Task: estimate the r2SCAN+rVV10 result for the band of the Si-O stretch of OH bonded to Hf and Si (one mode per cell) at the reacting site after the step Ta-O-H* + HfCl4 → Ta-O-HfCl3* + HCl (earlier: TaCl5 binds at O-H and loses Cl as HCl, then H2O replaces the grafted group's Cl with OH, releasing HCl (four times)) on α-cristobalite SiO2(101) slab bearing 4.9 single silanols (≡Si-OH) per square nanometer of surface (in-plane cell area of 1.6 nm²) (remark: such values missed their lab check in r2SCAN+rVV10; the product may have lower forms).
Answer: harmonic wavenumber 853 cm-1 and harmonic wavenumber with D in place of H 855 cm-1